Calculated properties

amorphous form of InGaZnO$_4$, O atom (neighbours Ga at 1.88 Å (which has 5 O), Zn at 1.92 Å (4 O), Zn at 1.95 Å (4 O); 3.46 Å from the defect) at an O vacancy (charge +1; the missing O was bonded to 1 Ga and 2 Zn; nearest metals Zn at 1.8 Å, Zn at 2.6 Å, Ga at 3.5 Å, Zn at 3.6 Å and Zn at 3.6 Å) | LAK on r2SCAN geometries (remark: not checked against measurements; a learned potential made the glass; it may ionize in a larger cell; this form is never the stable one in HSE06) | ¹⁷O isotropic hfcc -78.0 MHz | ¹⁷O hyperfine tensor eigenvalue closest to zero -64.0 MHz | principal value of A(¹⁷O) with the second-largest magnitude -65.0 MHz | principal ¹⁷O hyperfine coupling constant of largest magnitude -103 MHz